Calculations on the band of the antisymmetric C-H stretch of CH3 bonded to N (the lower in wavenumber of 2 such; 2 modes per cell) at the reacting site after the step O-H* + SiMe2(NMe2)2 → O-SiMe(NMe2)2* + CH4 on α-cristobalite SiO2(101) with 4.9 single silanols per nm² (1.6 nm² cell) with GGA-PBEsol (remark: not checked against measurements; the product may have lower forms; rough, from few k-points) yield an infrared intensity (per cell, summed over both in-plane directions) of 100 km/mol.

Calculations on the band of the symmetric Si-H stretch of SiH2 bonded to Cl and Sn (one mode per cell) at the reacting site after the step SiH2Cl2(g) → SiH2Cl* + Cl* (at the two atoms of one dimer (bare Si and bare Sn)) on Si (001) (2×1 phase, H-capped elsewhere) (cell area 2.4 nm²) with rev-vdW-DF2 (remark: not checked against measurements; the product may have lower forms) yield an infrared intensity (per cell, field normal to the surface) of 11 km/mol.